First-principles data

Q: What does HISS give for triclinic CuAgS4O10 (space group #2)?
A: The theoretical bandgap is 0.32 eV.